DFT results

[GLLB-SC] InGaAl2As3Sb (space group P2_1, #4): calculated direct band gap = 1.416 eV
[SCAN] ordered W0.5Mo0.5Se2, two-dimensional structure: calculated direct band gap = 1.639 eV
[DFT-LDA] InAlN2 (space group R-3m): calculated direct band gap = 2.233 eV; vs measured: Al0.5In0.5N (alloy, wurtzite, P63mc): optical gap 2.56 eV (film, sputtered on sapphire, degenerate n-type 10^20-10^21 cm-3, Burstein-Moss shifted)
[HSE06@PBE] PbCaZr2O6 (space group P4/mmm, #123): calculated direct band gap = 4.328 eV
[GGA-PBE] YGaAlN3 (space group P2_1, #4): calculated direct band gap = 2.592 eV
[GGA-PBEsol] BaFCl (space group P4/nmm): calculated direct band gap = 5.225 eV
[PBE0@PBE] Bi3SbSeTe5 (space group Cm): calculated direct band gap = 0.880 eV
[HSEsol] YPb2BiO6 (space group Fm-3m, #225): calculated direct band gap = 3.309 eV
[rev-vdW-DF2] Sn4S2SeTe (space group Pm, #6), biaxial ε∥ = +1%, (100) plane: calculated direct band gap = 0.811 eV
[GGA-PBEsol] HgMg4S3Se2 (space group R3m, #160): calculated direct band gap = 0.840 eV
[r²SCAN] Sc2O2Se (space group I-4m2, #119): calculated direct band gap = 1.294 eV
[PBE0] half-Heusler TiPtSn: calculated direct band gap = 2.834 eV